{"compound": "gaseous RuO3F2", "system": "name: difluorotrioxoruthenium", "method": "ωB97M-V//ωB97X-D3(BJ)", "remark": "spin-contaminated", "contribution of ruthenium 4d atomic orbitals to the molecular orbital holding the excess electron in the relaxed anion [%]": 54, "contribution of oxygen 2p atomic orbitals to the molecular orbital holding the excess electron in the relaxed anion [%]": 32, "contribution of fluorine 2p atomic orbitals to the molecular orbital holding the excess electron in the relaxed anion [%]": 13, "rms radius of the added electron's orbital at the anion equilibrium geometry [Å]": 1.4}
{"compound": "gaseous Ru(allyl)Br(CO)2", "system": "name: (allyl)bromodicarbonylruthenium", "method": "ωB97M-V//ωB97X-D3(BJ)", "contribution of ruthenium 4d atomic orbitals to the molecular orbital holding the excess electron in the relaxed anion [%]": 48, "contribution of carbon 2p atomic orbitals to the molecular orbital holding the excess electron in the relaxed anion [%]": 27, "contribution of bromine 4p atomic orbitals to the molecular orbital holding the excess electron in the relaxed anion [%]": 7, "contribution of ruthenium 5s atomic orbitals to the molecular orbital holding the excess electron in the relaxed anion [%]": 6, "contribution of carbon 2s atomic orbitals to the molecular orbital holding the excess electron in the relaxed anion [%]": 5, "rms radius of the added electron's orbital at the anion equilibrium geometry [Å]": 1.9}
{"compound": "gaseous RuOI2", "system": "name: diiodooxoruthenium", "method": "ωB97M-V//ωB97X-D3(BJ)", "contribution of ruthenium 4d atomic orbitals to the molecular orbital holding the excess electron in the relaxed anion [%]": 64, "contribution of oxygen 2p atomic orbitals to the molecular orbital holding the excess electron in the relaxed anion [%]": 26, "contribution of iodine 5p atomic orbitals to the molecular orbital holding the excess electron in the relaxed anion [%]": 6, "rms radius of the added electron's orbital at the anion equilibrium geometry [Å]": 1.5}
{"compound": "gaseous RuO2(OH)", "system": "name: hydroxodioxoruthenium", "method": "ωB97M-V//ωB97X-D3(BJ)", "contribution of ruthenium 4d atomic orbitals to the molecular orbital holding the excess electron in the relaxed anion [%]": 70, "contribution of oxygen 2p atomic orbitals to the molecular orbital holding the excess electron in the relaxed anion [%]": 22, "contribution of ruthenium 5s atomic orbitals to the molecular orbital holding the excess electron in the relaxed anion [%]": 6, "rms radius of the added electron's orbital at the anion equilibrium geometry [Å]": 1.3}